Computed values

We ran vdW-DF2 on tetragonal Al2RhMo5 (P-4m2, No. 115) and found that its density of states within about 0.2 eV of the Fermi level is 0.782 states/eV per atom.
When trigonal Pb2AlYMg (P3m1, No. 156) is calculated with r²SCAN+SOC, the density of states within about 0.2 eV of the Fermi level is 0.177 states/eV per atom.
When rhombohedral Sn2Zn2MgSe5 (R3m, No. 160) is calculated with r2SCAN meta-GGA, the density of states within about 0.2 eV of the Fermi level is 0.079 states/eV per atom.
When orthorhombic CuRhYLa (Amm2, No. 38) is calculated with OFR2, the density of states within about 0.2 eV of the Fermi level is 0.677 states/eV per atom and the mean Fermi velocity is 3.951 10⁵ m/s.
We ran HSE06 hybrid DFT on monoclinic molybdenum diphosphide (C2/m, No. 12) (biaxially strained by -3% in the (001) plane) (remark: doubtful: the average over energy may be far from the value at the Fermi level itself, and can even change the other way) and found that its density of states within about 0.2 eV of the Fermi level is 0.122 states/eV per atom.
When Mg2HfZrRh4 (P4/mmm) is calculated with DFT (PBEsol), the density of states within about 0.2 eV of the Fermi level is 0.274 states/eV per atom, the shear modulus (Hill average) is 70.18 GPa, the Young's modulus (Hill average) is 185.0 GPa, the elastic constant C11 is 267.0 GPa, the elastic constant C12 is 108.4 GPa and the elastic constant C13 is 131.2 GPa.
We ran rev-vdW-DF2 on 2Ha-tantalum diselenide (uniaxial ε_[1-100] = +1.6%, ε⊥ = 0) and found that its density of states within about 0.2 eV of the Fermi level is 0.842 states/eV per atom, its energy relative to the unstrained cell is 2.720 meV/atom and its uniaxial stress, positive in tension is 2.394 GPa.
We ran DFT (PBEsol) on orthorhombic NiRu2Sc3 (Cmmm, No. 65) and found that its density of states within about 0.2 eV of the Fermi level is 0.455 states/eV per atom, its shear modulus (Hill average) is 63.94 GPa, its Young's modulus (Hill average) is 167.2 GPa, its Drude plasma energy (mean over directions) is 5.093 eV, its resistivity times mean free path, ρλ (mean over directions) is 11.90 10⁻¹⁶ Ω m² and its Poisson's ratio (Hill average) is 0.307.
When rhombohedral In4Cu2Ni (R-3m, No. 166) is calculated with optB86b-vdW, the density of states within about 0.2 eV of the Fermi level is 0.431 states/eV per atom.
We ran r²SCAN+D3(BJ) on trigonal MoTiS3Se (P3m1, No. 156) (ε_[11-20] = +1.5%, uniaxial) and found that its density of states within about 0.2 eV of the Fermi level is 0.357 states/eV per atom, its energy relative to the unstrained cell is 2.141 meV/atom and its uniaxial stress, positive in tension is 2.348 GPa.
When trigonal Zr2Ta2CN (P3m1, No. 156) is calculated with r²SCAN+SOC, the density of states within about 0.2 eV of the Fermi level is 0.546 states/eV per atom.
We ran DFT (PBEsol) on orthorhombic RhIrRuTa (Pmmm, No. 47) (constrained to the TaRuIrCo lattice) and found that its density of states within about 0.2 eV of the Fermi level is 0.676 states/eV per atom, its mean Fermi velocity is 5.228 10⁵ m/s, its Drude plasma energy (mean over directions) is 6.473 eV and its resistivity times mean free path, ρλ (mean over directions) is 7.176 10⁻¹⁶ Ω m².
When monoclinic AlPtF6 (C2/m, No. 12) (constrained to the PtInF6 lattice) is calculated with rVV10 (remark: doubtful: the average over energy may be far from the value at the Fermi level itself, and can even change the other way), the density of states within about 0.2 eV of the Fermi level is 0.690 states/eV per atom.
We ran vdW-DF3-opt2 on rhombohedral Sn2Ni3Ag2 (R-3m, No. 166) and found that its density of states within about 0.2 eV of the Fermi level is 0.479 states/eV per atom.
We ran r2SCAN meta-GGA on IrAuIn2 (Fm-3m) and found that its density of states within about 0.2 eV of the Fermi level is 0.391 states/eV per atom, its mean Fermi velocity is 9.062 10⁵ m/s, its Drude plasma energy (mean over directions) is 6.897 eV and its resistivity times mean free path, ρλ (mean over directions) is 9.604 10⁻¹⁶ Ω m².
We ran r²SCAN+D3(BJ) on trigonal Pt2SnSe6 (P-3m1, No. 164) and found that its density of states within about 0.2 eV of the Fermi level is 0.086 states/eV per atom.
We ran HISS on tetragonal IrRuZrSi2 (I-4m2, No. 119) (constrained to the ZrRuCoSi2 lattice) and found that its density of states within about 0.2 eV of the Fermi level is 0.279 states/eV per atom.
When NiCuSb2 (P-3m1) is calculated with HISS, the density of states within about 0.2 eV of the Fermi level is 0.246 states/eV per atom and the mean Fermi velocity is 10.32 10⁵ m/s.
We ran TASK on orthorhombic PdLa2Si3 (Pmm2, No. 25) (biaxially strained by +2% in the (001) plane) and found that its density of states within about 0.2 eV of the Fermi level is 0.306 states/eV per atom.
When fluorite-type Sn2Pt (biaxially strained by +1.2% in the (110) plane) is calculated with WC, the density of states within about 0.2 eV of the Fermi level is 0.366 states/eV per atom and the mean Fermi velocity is 8.628 10⁵ m/s.
When Y4AsTe3 (Cmmm) is calculated with HSE03, the density of states within about 0.2 eV of the Fermi level is 0.381 states/eV per atom.
When tetragonal InIr3V2 (P4/mmm, No. 123) is calculated with WC, the density of states within about 0.2 eV of the Fermi level is 0.972 states/eV per atom.
We ran BEEF-vdW on monoclinic SnAg2Co3 (C2/m, No. 12) and found that its density of states within about 0.2 eV of the Fermi level is 0.870 states/eV per atom, its spin polarisation near the Fermi level is -60.75 % and its largest spin moment on one atom is 1.849 μB.
When tetragonal NiRhAg4 (I422, No. 97) is calculated with PBEsol+SOC, the density of states within about 0.2 eV of the Fermi level is 0.662 states/eV per atom, the largest spin moment on one atom is 0.591 μB and the largest orbital moment on one atom, in size is 0.047 μB.
We ran HSE06 hybrid DFT on LaMgNi2Ga2 (P-3m1) (at 9 GPa) and found that its density of states within about 0.2 eV of the Fermi level is 0.436 states/eV per atom.
We ran HSEsol+SOC on YPb2 (Cmcm) (-0.75% biaxial strain in the (100) plane) and found that its density of states within about 0.2 eV of the Fermi level is 0.488 states/eV per atom, its energy relative to the unstrained cell is 0.724 meV/atom and its mean in-plane stress, positive in tension is -0.637 GPa.
We ran DFT (PBEsol) on tetragonal IrSc2 (I4/mmm, No. 139) and found that its density of states within about 0.2 eV of the Fermi level is 1.010 states/eV per atom, its mean Fermi velocity is 2.981 10⁵ m/s, its shear modulus (Hill average) is 44.68 GPa, its Young's modulus (Hill average) is 114.8 GPa, its elastic constant C11 is 181.6 GPa and its elastic constant C12 is 31.15 GPa.
We ran HSE06 hybrid DFT on rhombohedral SnAg2CuAu2 (R3m, No. 160) (remark: doubtful: this method may have relaxed the cell to another structure than the given one) and found that its density of states within about 0.2 eV of the Fermi level is 0.300 states/eV per atom.
When tetragonal Fe3MoSi2 (P4/mmm, No. 123) (ε_[001] = -0.8%, uniaxial) is calculated with vdW-DF-C09, the density of states within about 0.2 eV of the Fermi level is 0.545 states/eV per atom, the energy relative to the unstrained cell is 0.224 meV/atom and the uniaxial stress, positive in tension is -1.372 GPa.
When ZnAg3 (Pmmm) is calculated with OFR2, the density of states within about 0.2 eV of the Fermi level is 0.271 states/eV per atom and the mean Fermi velocity is 10.97 10⁵ m/s.
When trigonal diniobium carbide (P-3m1, No. 164) (ε_[0001] = -2.4%, uniaxial) is calculated with MS1, the density of states within about 0.2 eV of the Fermi level is 0.425 states/eV per atom, the mean Fermi velocity is 3.297 10⁵ m/s, the energy relative to the unstrained cell is 10.42 meV/atom and the uniaxial stress, positive in tension is -9.623 GPa.
When hexagonal Ru4Mo3V (P-6m2, No. 187) is calculated with OFR2, the density of states within about 0.2 eV of the Fermi level is 0.987 states/eV per atom, the spin polarisation near the Fermi level is -0.31 % and the largest spin moment on one atom is 0.883 μB.